Simulation summary

RPBE//rev-vdW-DF2 predicts that the reaction Ru(CH2CHCHCH2)(PhEt)* → Ru(CH2CHCHCH2)* + PhEt* on Ru(0001) precovered with 7.5 O per nm² (1.59 nm² cell, PhEt: ethylbenzene) (remark: the saddle is mainly another motion than the bond's breaking) has a transition-state energy referenced to the vapor-phase reactant of 0.79 eV and a ΔE<sub>TS</sub> relative to the clean surface (gas-phase reference for both) of 1.11 eV.
r2SCAN+rVV10//rev-vdW-DF2 predicts that the reaction Rh(C2H4)2(acac)* → Rh(C2H4)2* + acac* on Rh(111) precovered with 10.2 O per nm² (1.57 nm² cell, acac: acetylacetonate) (remark: the same calculation in rev-vdW-DF2 missed its lab check on clean surfaces' barriers; the energy of spin polarization is rev-vdW-DF2's; the slab's lower magnetic state isn't used) has a transition-state energy referenced to the vapor-phase reactant of 0.07 eV.
optB88-vdW//rev-vdW-DF2 predicts that the reaction Ir(EtCp)(chd)* → Ir(cyclo[CH2CHCHCHCHCH])(EtCp)* + H* on Ir(100) (chd: 1,3-cyclohexadiene) (remark: the same calculation in rev-vdW-DF2 missed its lab check) has a transition-state energy referenced to the vapor-phase reactant of -0.97 eV.
RPBE//rev-vdW-DF2 predicts that the reaction Si3H8* → SiH3SiH2* + SiH3* on Si-terminated C54-TiSi2(111) precovered with 15.4 F per nm² (1.36 nm² cell) (remark: the layer has a lower arrangement that the search missed; the surface itself rearranges; counts from the reactant's rearranged layer; the top may be too high, as its layer is in a higher form than the reactant's; may include a further rebuilding of the surface; only an estimate, as no saddle converged) has a transition-state energy referenced to the vapor-phase reactant of 4.05 eV.
optB88-vdW//rev-vdW-DF2 predicts that the reaction MoO<sub>2</sub>(acac)2* → MoO(acac)2* + O* on Mo(110) precovered with 4.6 H per nm² (1.75 nm² cell, acac: acetylacetonate) (remark: the same calculation in rev-vdW-DF2 missed its lab check on clean surfaces' barriers) has a transition-state energy referenced to the vapor-phase reactant of -5.68 eV.
rev-vdW-DF2 gives dissociation of adsorbed SiH<sub>4</sub> into SiH<sub>3</sub>* and H* on Si-terminated NbSi<sub>2</sub>(10-12) bearing 7.8 CH<sub>3</sub> per nm² (lateral cell area: 1.53 nm²) (remark: this method missed its lab check on clean surfaces' barriers; the surface itself rearranges; the layer rearranges into a higher form than its reference, and a lower one may exist; may include a further rebuilding of the surface; any barrier to entering the layer is left out) a transition-state energy referenced to the vapor-phase reactant of -0.22 eV.
rev-vdW-DF2 gives Si<sub>3</sub>H<sub>8</sub>(ad) → SiH<sub>3</sub>SiH<sub>2</sub>SiH<sub>2</sub>(ad) + H(ad) on Co/Si-terminated CoSi(100) precovered with CO at 3.4 × 10¹⁴ cm⁻² (lateral cell area: 1.17 nm²) (remark: this method missed its lab check on clean surfaces' barriers) a transition-state energy referenced to the vapor-phase reactant of -2.25 eV.
r2SCAN+rVV10//rev-vdW-DF2 predicts that the reaction Cu(dmap)2* → Cu(CH3N(CH3)CH2CH(CH2)O)(dmap)* + H* on Al-terminated θ-CuAl2(001) precovered with 5.5 C2H5 per nm² (1.83 nm² cell, dmap: 1-dimethylamino-2-propoxide) (remark: the same calculation in rev-vdW-DF2 missed its lab check on clean surfaces' barriers; the surface itself rearranges; the layer rearranges into a higher form than its reference, and a lower one may exist) has a transition-state energy referenced to the vapor-phase reactant of 0.44 eV and a ΔE<sub>TS</sub> relative to the clean surface (gas-phase reference for both) of 3.54 eV.
RPBE//rev-vdW-DF2 gives the reaction Al(CH3CH(CH2)CH3)3* → Al(CH3CH(CH2)CH3)2* + CH3CH(CH2)CH3* on Al-terminated RuAl(100) precovered with 1.9 Me-amd per nm² (1.61 nm² cell, Me-amd: N,N'-dimethylacetamidinate) (remark: the barrier may be far too high, as the path may not begin at the reactant's lowest pose; the saddle has no imaginary mode on a rigid slab; any barrier to entering the layer is left out) a transition-state energy referenced to the vapor-phase reactant of 2.13 eV.
RPBE//rev-vdW-DF2 predicts that dissociation of adsorbed SiH<sub>2</sub>I<sub>2</sub> into SiHI<sub>2</sub>* and H* on the Ru/Si-terminated (110) surface of CsCl-type RuSi at an O precoverage of 12.3 nm⁻² (lateral cell area: 0.97 nm²) (remark: the layer has a lower arrangement that the search missed; the surface itself rearranges; counts from the reactant's rearranged layer; the search may have missed a lower arrangement of the layer; may include a further rebuilding of the surface) has a transition-state energy referenced to the vapor-phase reactant of 1.64 eV.
RPBE//rev-vdW-DF2 predicts that hydrogen transfer to the surface (Ti(CH<sub>3</sub>)Cl<sub>3</sub>* → Ti(CH<sub>2</sub>)Cl<sub>3</sub>* + H*) on Al-terminated Al<sub>3</sub>Ti(110) with an initial Al adatom density of 17.1 nm⁻² (lateral cell area: 1.4 nm²) (remark: DFT didn't follow the whole path) has a transition-state energy referenced to the vapor-phase reactant of 1.04 eV.
r2SCAN+rVV10//rev-vdW-DF2 gives the reaction SiH3N(CH3)2* → N(CH3)2* + SiH3* on Si-terminated MnP-type RhSi(011) (axes b < a < c) precovered with 3.8 N(CH3)2 per nm² (lateral cell area: 1.58 nm²) (remark: the same calculation in rev-vdW-DF2 missed its lab check on clean surfaces' barriers; the layer rearranges into a higher form than its reference, and a lower one may exist; any barrier to entering the layer is left out; only an estimate, as no saddle converged) a transition-state energy referenced to the vapor-phase reactant of -0.33 eV.
optB88-vdW//rev-vdW-DF2 predicts that the dissociation of adsorbed RhCl₃ into adsorbed RhCl₂ and Cl on Al/Rh-terminated RhAl(110) at a preadsorbed Rh coverage of 15.8 nm⁻² (1.01 nm² cell) (remark: the same calculation in rev-vdW-DF2 missed its lab check on clean surfaces' barriers; the surface itself rearranges) has a transition-state energy referenced to the vapor-phase reactant of -5.08 eV.
RPBE//rev-vdW-DF2 predicts that Al(acac)(CH<sub>3</sub>)<sub>2</sub>* → Al(acac)(CH<sub>3</sub>)* + CH<sub>3</sub>* on Cu(111) (acac: acetylacetonate) has a transition-state energy referenced to the vapor-phase reactant of 1.55 eV.
optB88-vdW//rev-vdW-DF2 gives the surface step Al(CH<sub>3</sub>)<sub>2</sub>Cl(ads) → Al(CH<sub>3</sub>)Cl(ads) + CH<sub>3</sub>(ads) on Al/Ni-terminated NiAl(110) with a preadsorbed CO coverage of 8.5 nm⁻² (lateral cell area: 0.94 nm²) (remark: the same calculation in rev-vdW-DF2 missed its lab check on clean surfaces' barriers; the barrier may be too high, as the path starts above the reactants' lowest state; any barrier to entering the layer is left out) a transition-state energy referenced to the vapor-phase reactant of -0.04 eV.